alpha-Al2O3 (space group R-3c), Ni on Al's site, charge -2, spin 1/2, about C1 symmetry, nucleus: Ni with 4 O at 1.97 to 2.24 Å, part of the defect and with the most spin; HSE06 (remark: transition-metal guests' couplings missed their lab check; much of the isotropic part may be the PAW potential's error; the orbital term is left out, and may be large); nickel-61 hyperfine coupling tensor eigenvalue closest to zero: -101 MHz; intermediate-magnitude principal value of the ⁶¹Ni hyperfine tensor: 114 MHz; principal component of A(⁶¹Ni) with the largest absolute value: 209 MHz; core-polarisation contribution to a_iso(⁶¹Ni): 87.5 MHz